DFT results

otherwise H-covered Si(001)-(2×1) with SB steps (nonrebonded), reaction SiCl4(g) → SiCl3* + Cl* (dissociative adsorption) at two neighbouring atoms of a step's edge (bare Si and bare Si), 4.73 nm² surface cell by r2SCAN+rVV10 (remark: not checked against measurements) → precursor-state adsorption energy before reaction (negative = bound) -0.37 eV, reaction energy ΔE, separated reactants → product -2.15 eV
hydroxylated α-cristobalite SiO2(101) with 4.9 single silanols per nm², etch step (*O)3SiF + FNO(g) → (*O)2SiF2 + *ONO (FNO breaking the Si-O back bond), 1.63 nm² surface cell by ωB97M-V//r2SCAN+rVV10 (remark: not checked against measurements) → adsorption energy of the unreacted molecule (negative = exothermic) -0.46 eV, ΔE_rxn (separated reactants → product) 0.26 eV